First-principles data

According to r²SCAN, K5Li2NdF10 (Pnma) has a ΔEf of -3.35 eV per atom.
At the r²SCAN level, SrLa2Ru (P-3m1) shows an ε″ (interband, 3 eV) of 13 and an ε″ (interband, 5 eV) of 4.1.
At the r²SCAN level, Ag8Sn3 (C2/m) shows a mean net atomic charge of Ag from Bader analysis of -0.09 e and a mean net atomic charge of Sn from Bader analysis of 0.23 e.
According to r²SCAN, Mg2CrIr5B2 (P4/mbm) has a magnitude of the spin contribution to the chromium magnetic moment in the presence of SOC of 2.46 Bohr magnetons.
At the r2SCAN+rVV10 level, Cs2MgHg2Te4 (C2/m) shows a theoretical electronic band gap of 1.05 eV.
According to r²SCAN, Y3PtAl3Si2 (P-62m) has a per-atom electron population of the occupied Y(4d) states of 2.2, a centre of gravity of the occupied Y 4d states with respect to the Fermi energy of -2.88 eV, a per-atom electron population of the occupied Pt(5d) states of 8.9, a centre of gravity of the occupied Pt 5d states with respect to the Fermi energy of -4.53 eV, a per-atom electron population of the occupied Al(3p) states of 2.2 and a centre of gravity of the occupied Al 3p states with respect to the Fermi energy of -3.89 eV.
At the r²SCAN level, β-USi2 shows a ratio of absorption cross-section to particle volume for a small sphere suspended in water at wavelengths of 400 to 700 nm of 14 μm²/μm³ and a ratio of absorption cross-section to particle volume for a small sphere suspended in water at wavelengths of 700 to 1350 nm of 4.4 μm²/μm³.
At the r²SCAN level, La3Ni4Al4 (I-43m) shows a ΔEf of -0.49 eV per atom.
According to r2SCAN+rVV10, Y2InAs (Cmcm) has a volume of 26.2 Å³/atom.
At the r²SCAN level, V5Al2C3 (R-3m) shows a per-atom electron population of the occupied V(3d) states of 3.9, a centre of gravity of the occupied V 3d states with respect to the Fermi energy of -2.90 eV, a per-atom electron population of the occupied Al(3p) states of 2.3, a centre of gravity of the occupied Al 3p states with respect to the Fermi energy of -3.50 eV, a per-atom electron population of the occupied C(2p) states of 3.3 and a centre of gravity of the occupied C 2p states with respect to the Fermi energy of -4.74 eV.
At the r2SCAN+rVV10 level, C24H22N2O22V2 (P-1) shows a per-atom electron population of the occupied N(2p) states of 3.3, a centroid of the occupied N 2p PDOS (E_VBM = 0) of -5.83 eV, a per-atom electron population of the occupied H(1s) states of 0.5, a centroid of the occupied H 1s PDOS (E_VBM = 0) of -7.83 eV, a per-atom electron population of the occupied V(3d) states of 3.1 and a centroid of the occupied V 3d PDOS (E_VBM = 0) of -2.12 eV.
According to r²SCAN, Fe2VAl (Fm-3m) has an electron density-of-states effective mass of 0.86 m_0, a CB effective density of states at 300 K of 2e+19 cm^-3, an energy of the next conduction band above the lowest one of 0.49 eV, a mh* of 1.0 m_0, a DOS effective mass m*_DOS (holes) of 1.9 m_0 and an effective DOS Nv (T = 300 K) of 6.8e+19 cm^-3.